First-principles data

* Ti2CSn MAX phase, niobium atom occupying a titanium lattice site, under +1.6% of biaxial strain in the (0001) plane (on the ordered crystal's own axes), 1 in 16: SevenNet-l3i5 (machine-learned potential) substitution energy E_sub 0.53 eV
* Ge2SSe in Pmn21, Ga substituting for Ge (next to 3 S), 1 in 16: r2SCAN (remark: doubtful: it includes the strain energy of another functional's geometry) substitution energy E_sub 0.03 eV
* manganese aluminum oxide spinel, silver atom occupying a manganese lattice site, 1 in 8: r2SCAN substitution energy E_sub 4.73 eV
* orthorhombic ordered Ga0.75Al0.25As in Amm2, beryllium atom occupying an aluminum lattice site, 1 in 4: r2SCAN (remark: doubtful: it includes the strain energy of another functional's geometry) substitution energy E_sub 1.19 eV
* rhombohedral ordered Sn0.3Si0.7 in R3m, gallium atom occupying a tin lattice site (site 2 of 3), 1 in 12: PBEsol (remark: doubtful) substitution energy E_sub -0.20 eV
* Ti2CGe MAX phase, molybdenum atom occupying a titanium lattice site, 1 in 16: PBE (remark: doubtful) substitution energy E_sub 1.12 eV
* tetragonal Nb3B2 (niobium boride) in P4/mbm, tungsten atom occupying a niobium lattice site (6-fold site), 1 in 18: PBEsol substitution energy E_sub 0.48 eV
* In2AsP in P3m1, Zn substituting for In (next to 1 As and 3 P), 1 in 18: PET-OMat-S (machine-learned potential) substitution energy E_sub 0.28 eV
* rhombohedral HfSiC2 in R3m, boron atom occupying a silicon lattice site, 1 in 7: r2SCAN substitution energy E_sub 3.69 eV
* zinc gallium sulfide, copper atom occupying a zinc lattice site in a sheet, 1 in 4: LDA (remark: doubtful: it includes the strain energy of another functional's geometry) substitution energy E_sub 1.18 eV
* WGeSi in I4mm, In substituting for Ge, 1 in 9: PBE (remark: doubtful: it includes the strain energy of another functional's geometry) substitution energy E_sub 1.29 eV
* cubic Na3AsSe3 in P213, silicon atom occupying an arsenic lattice site, 1 in 4: PBEsol substitution energy E_sub 0.07 eV
* orthorhombic titania in C2221, fluorine atom occupying an oxygen lattice site (site 3 of 3), 1 in 24: PBE substitution energy E_sub 0.65 eV
* tetragonal ordered Ge0.2Si0.8C in I-4, gallium atom occupying a germanium lattice site, 1 in 4: optB88-vdW (remark: doubtful: it includes the strain energy of another functional's geometry) substitution energy E_sub 1.06 eV
* rock-salt HfN in Fm-3m, Mo substituting for Hf, 1 in 16: MACE-MPA-0 (machine-learned potential) substitution energy E_sub 2.76 eV
* cubic K2NbSbO6 in Fm-3m, tin atom occupying a niobium lattice site, 1 in 4: LAK (remark: doubtful: it includes the strain energy of another functional's geometry) substitution energy E_sub 6.45 eV
* BaMg2Bi2 in P-3m1, Cs substituting for Ba, 1 in 6: PBE (remark: doubtful) substitution energy E_sub 1.82 eV
* trigonal ordered GeS0.5Se1.5 in P3m1, antimony atom occupying a selenium lattice site (site 1 of 3), 1 in 12: PBE+D3 substitution energy E_sub 0.14 eV
* cubic thorium hexaboride in Pm-3m, zirconium atom occupying a thorium lattice site, 1 in 4: PET-OMat-S (machine-learned potential) substitution energy E_sub 2.30 eV
* tetragonal ZrCuSi2 (zirconium copper silicide) in P4/nmm, indium atom occupying a silicon lattice site (4-fold site), 1 in 16: PBE (remark: doubtful: it includes the strain energy of another functional's geometry) substitution energy E_sub 1.75 eV
* tetragonal Ti2AuCuSi4 (titanium gold copper silicide) in P-4m2, hafnium atom occupying a titanium lattice site, 1 in 8: MACE-MPA-0 (machine-learned potential) substitution energy E_sub -0.10 eV
* trigonal TaWS2Se2 in P3m1, bromine atom occupying a selenium lattice site (next to 3 W), 1 in 8: PET-OMat-S (machine-learned potential) (remark: doubtful: it includes the strain energy of another functional's geometry) substitution energy E_sub 1.07 eV
* monoclinic LaYNb2O8 (lanthanum yttrium niobium oxide) in C2, titanium atom occupying a niobium lattice site (site 2 of 2), 1 in 4: PBEsol substitution energy E_sub 1.78 eV
* TaMoS2Te2 in P-6m2, Br substituting for Te, 1 in 8: PET-MAD-S 1.6 (machine-learned potential) (remark: doubtful: it includes the strain energy of another functional's geometry) substitution energy E_sub -1.25 eV
* hexagonal MoSSe in P-6m2, vanadium atom occupying a molybdenum lattice site (next to 6 S), 1 in 8: LDA (remark: doubtful: it includes the strain energy of another functional's geometry) substitution energy E_sub -0.06 eV
* trigonal TaCrMoC3 (tantalum chromium molybdenum carbide) in P3m1, boron atom occupying a carbon lattice site (next to 3 Cr and 3 Mo), under +1% of biaxial strain in the (0001) plane, 1 in 12: PBE substitution energy E_sub -0.38 eV
* MoSi4C5 in P3m1, Ga substituting for Si (site 4 of 4), 1 in 16: r2SCAN substitution energy E_sub 1.09 eV
* trigonal ordered Ge0.75Si0.25 in P3m1, manganese atom occupying a silicon lattice site (site 2 of 2), 1 in 8: LDA (remark: doubtful: it includes the strain energy of another functional's geometry) substitution energy E_sub 2.24 eV
* cubic strontium disilicide, germanium atom occupying a silicon lattice site, 1 in 16: PBE (remark: doubtful: it includes the strain energy of another functional's geometry) substitution energy E_sub -0.05 eV
* tetragonal ordered Sn0.25Ge0.625Si0.125 in I-4, phosphorus atom occupying a silicon lattice site, 1 in 4: RPBE (remark: doubtful: it includes the strain energy of another functional's geometry) substitution energy E_sub 0.29 eV
* SnSi in F-43m, B substituting for Sn, 1 in 16: PET-MAD-S 1.6 (machine-learned potential) substitution energy E_sub 0.62 eV
* ZrNb2CN2 in C2/m, Ti substituting for Zr, 1 in 5: PBEsol substitution energy E_sub 0.02 eV